Mg3Ru2 (P4_132) by r2SCAN meta-GGA => calculated band gap 0.00 eV
Sc2Au (Pnma) by r2SCAN meta-GGA => calculated band gap 0.00 eV
MgSb2Se4 (Cmc2_1) by HSE06 hybrid DFT => calculated band gap 1.64 eV
Y3Cu4Ge4 (Immm) by r2SCAN meta-GGA => calculated band gap 0.00 eV
La3Ni4As4 (Immm) by r2SCAN+rVV10 => calculated band gap 0.00 eV
RbMnO4 (P2_1/c) by HSE06 hybrid DFT => calculated band gap 3.24 eV
1T-GeS2 by r2SCAN+rVV10 => calculated band gap 0.93 eV; vs observed: GeS2 (amorphous): optical gap = 3.07 eV (298 K, Tauc gap)
AuSiP (R3m) by HSE06 hybrid DFT => calculated band gap 1.39 eV
Mg2AsF (Pmmn) by r2SCAN meta-GGA => calculated band gap 0.57 eV
half-Heusler TiFeSb by r2SCAN meta-GGA => calculated band gap 0.00 eV
SrPbTi2O6 (I4mm) by HSE06 hybrid DFT => calculated band gap 3.22 eV; vs observed: Pb0.5Sr0.5TiO3 (alloy): optical gap = 3.55 eV (film)
CaY2Te4 (P2/m) by G0W0 with spin-orbit coupling => calculated band gap 1.53 eV
Sr3AlAs3 (Cmce) by HSE06 hybrid DFT => calculated band gap 1.60 eV
Fe3Rh (P4/mmm) by r2SCAN meta-GGA => calculated band gap 0.00 eV
RbCO2F (Pnma) by HSE06 hybrid DFT => calculated band gap 7.12 eV
AsSeS (C2/m) by G0W0 with spin-orbit coupling => calculated band gap 0.69 eV